Simulation summary

## AgI2Tl (space group I4/mcm)
r2SCAN+rVV10 results
net magnetization: 0.00 μB/atom

## CsRbTe3Zr (space group P21/c)
r2SCAN results
bulk modulus: 15 GPa

## FePd (space group P4/nmm)
r2SCAN results
bulk modulus: 172 GPa

## Ni3O6Si (space group R3)
r2SCAN+U results
G: 121 GPa
tensile modulus: 307 GPa

## S11Sn3W4 (space group P3), start: r²SCAN, carriers: holes
G₀W₀@r2SCAN, with spin-orbit coupling where it matters, at 300 K results
p-type DOS effective mass md* at the G₀W₀ level: 0.97 mₑ

## Ra3TeO6 (space group P21/c)
r2SCAN results
computed band gap: 3.51 eV

## Sb2SeZn (space group R3m)
HSE06 results
computed smallest direct gap: 0.88 eV
mass density: 5.39 g/cc
E_compound − E_competing phases: 112 meV atom⁻¹

## BeAl2Se4 (space group Fd-3m)
r2SCAN results
computed band gap: 1.85 eV